Simulation summary

clean Si(100)-p(2×2) buckled-dimer surface after addition of 6.8 HF per nm², recoil ejection of SiF3 from the surface, single trajectory, recoil energy 4.895 eV, whole SiF3 group kicked along the outward surface normal, 1 Si–Si bond to the surface, group's Si atom 1.17 Å below the topmost atom, 1.18 nm² cell, 0 K; r2SCAN molecular dynamics; spin magnetic moment within the atom-centered spheres of the SiF3 at 16.3 fs into the trajectory: 0.00 Bohr magnetons; spin magnetic moment within the atom-centered spheres of the SiF3 at 34.3 fs into the trajectory: 0.00 Bohr magnetons; spin magnetic moment within the atom-centered spheres of the SiF3 at 53.8 fs into the trajectory: 0.00 Bohr magnetons; spin magnetic moment within the atom-centered spheres of the SiF3 at 82.3 fs into the trajectory: 0.00 Bohr magnetons; spin magnetic moment within the atom-centered spheres of the SiF3 at 122.8 fs into the trajectory: 0.41 Bohr magnetons